transition-state theory on ωB97M-V//r2SCAN+rVV10 run on amorphous SiO2 with 4.1×10¹⁴ OH/cm², reaction O-H* + Ru(tmm)(CO)3 → O-Ru(CO)3(tmm·H)* (Ru(tmm)(CO)3 = tricarbonyl(trimethylenemethane)ruthenium) at a full inhibitor layer of tris(dimethylamino)(methyl)silane (bound by SiMe(NMe2)3 + H* → SiC5H15N2* + C2H7N; 1.4 per nm²), less one molecule per cell,, 1.45 nm² supercell, gas pressure 10 Pa (remark: not checked against measurements; one patch of a glass that a learned potential made; the product can fall back, so it assumes a further step that takes 1 s; the slab has a lower form; with estimated vibrations) finished: log₁₀ of the net reaction rate per surface site (s⁻¹) at 150 °C, side reactions ignored = -4.7, log₁₀ of the net reaction rate per surface site (s⁻¹) at 250 °C, side reactions ignored = -4.1, log₁₀ of the net reaction rate per surface site (s⁻¹) at 350 °C, side reactions ignored = -4.3